Formula	Space group	Case	Method	Remark	Result
3C-SiC	F-43m	Sc on Si's site, 3C polytype, charge 0, spin 1/2, about C3v symmetry, nucleus: Sc with 4 C at 2.10 to 2.17 Å, part of the defect, 2.17 Å from the atom with the most spin	hybrid DFT (HSE06)	not checked against measurements	scandium-45 quadrupole coupling constant (QCC) -17.9 MHz; quadrupole asymmetry parameter 0.00
the reaction RuCl4* + AlCl2* → AlCl3* + RuCl3* on Al/Ru-terminated RuAl(110)	-	-	r2SCAN+rVV10//rev-vdW-DF2	the same calculation in rev-vdW-DF2 missed its lab check; the energy of spin polarization is rev-vdW-DF2's; close to its periodic image, so may depend on the cell's size; the saddle is only one stage's, and another may be higher; DFT didn't follow the whole path; the slab's lower magnetic state isn't used	activation energy relative to the separately adsorbed reactants 0.85 eV
hexagonal BN	-	B-B pair (B_N–B_N), at the experimental lattice constants, +1 charge state, spin-1/2, near-Cs symmetry	r2SCAN on HSE06 geometries	-	total net spin on boron atoms 0.59 electrons; total net spin on nitrogen atoms 0.41 electrons
ordered Hf₀.₅Zr₀.₅O₂	Pc	N-N pair (N_O–N_O), polar orthorhombic phase with Hf and Zr ordered in alternate (001) planes, defect charge +1, S = 1/2, on the O site having 1 Hf + 2 Zr neighbours at a mean 2.11 Å and the O site having 1 Hf + 2 Zr neighbours at a mean 2.11 Å, roughly C1 symmetry	PBEsol on HSE06 geometries	-	total net spin on hafnium atoms 0.05 electrons; total net spin on nitrogen atoms 0.79 electrons; total net spin on oxygen atoms 0.11 electrons; total net spin on zirconium atoms 0.06 electrons
H₂O₂/HF oxidation of the Ge-Ge bond in Ge(GeH₃)₂(OH)-GeH₃, a cluster model of germanium, in water	-	+3 explicit H2O, [etchant] = 1 mol/L, preassociated, alternative to the lowest path, single-step oxidation	ωB97M-V/SMD//B3LYP-D4	this method missed its lab check; probably too high, as this functional overestimates saddles with a long O-O bond; ωB97M-V's barriers for Ge and SiGe are far above those from measured etch rates	largest free energy barrier at 25 °C measured from the reactants or any preceding minimum 146.6 kJ/mol
amorphous In-Ga oxide (In:Ga = 1:5)	-	O atom (bonded to 1 In and 3 Ga; to 1 In and 2 Ga without the defect; 2.57 Å from the defect) at interstitial H (charge -1; as H on metal; nearest metals Ga at 1.5 Å, Ga at 2.3 Å, Ga at 2.9 Å, Ga at 3.3 Å and In at 3.4 Å)	DFT (r2SCAN)	not checked against measurements; a learned potential made the glass; usually not the lowest form at this charge; without the cell's charged background, about 0.2 eV higher per unit of positive charge; with the core hole its sign may differ	ΔE_B(O 1s, initial state) with respect to the pristine-film O average 0.08 eV; ΔE_B(O 1s, initial state) with respect to the same site in the defect-free cell -0.18 eV
a W vacancy near the interface of amorphous HfO2 on monolayer WSe2	-	3.2 Å into the monolayer WSe2 from interface 1, at a site bonded to 6 Se	HISS	one site in one model; the carrier is trapped on other atoms nearby; not converged with the cell's size; the same calculation in HSE06 missed its lab check	U_eff (q = -2) 0.39 eV
clean (001) face of HfO₂ in the monoclinic phase	-	surface Hf atom (bonded to 6 O, and to N of the adsorbate; 1.1 Å below the adsorbate-free surface's top heavy atom) beside reacted SiMe3(NHSiMe3) (split into C3H10NSi (on Hf) and C3H9Si (on O)), 0.95 nm⁻² coverage	r2SCAN+rVV10	the surface is metastable, as it has a lower form; other products may be lower	shortest Hf–O bond length 2.02 Å; longest Hf–O bond 2.62 Å; bond length between surface Hf and adsorbate N 2.34 Å
gaseous SnBrI	-	name: bromoiodotin	binary-encounter-Bethe (BEB) theory on Hartree-Fock orbitals with an ωB97M-V threshold	this method missed its lab check	σ_max (total electron-impact ionization) 13.6 Å²
the reaction Ni(CH2CHCH2)2* → Ni(CH2CHCH2)* + CH2CHCH2* on Al/Ni-terminated NiAl(110) precovered with 12.8 Al per nm²	-	0.94 nm² cell	harmonic transition-state theory on r2SCAN+rVV10//rev-vdW-DF2	the same calculation in rev-vdW-DF2 missed its lab check on clean surfaces' barriers; the surface itself rearranges; may be too fast, as any rise to the separated fragments isn't counted	log10 of the reactive sticking coefficient at 300 °C 0.0
F-43m phase of BP with Si-for-B substitution at 3.12% of the B positions (doping level 1.3×10²¹ cm⁻³)	-	neutral dopants arranged periodically, fixed undoped r2SCAN cell, without spin-orbit interaction	DFT (r2SCAN)	the same calculation in HSE06 missed its lab check	calculated band-gap change ΔE_g for jellium electron doping of the pure host to the same carrier concentration -0.010 eV; optical effective mass for the same electron doping modelled by a uniform neutralising background instead of dopants 0.413 mₑ; bare plasma frequency ω_p of the dopant-free host with equally many electrons in jellium 2.11 eV
monoclinic ZrO₂	-	Ga-Sc pair (Ga_Zr–Sc_Zr), charge -1, spin 1/2, about C1 symmetry, nucleus: Zr with 7 O at 2.05 to 2.27 Å, 3.68 Å from the atom with the most spin	PBEsol on HSE06 geometries	this charge is never the stable one	⁹¹Zr quadrupole coupling constant C_Q -24.2 MHz; atomic spin population (Voronoi partitioning) -0.002 electrons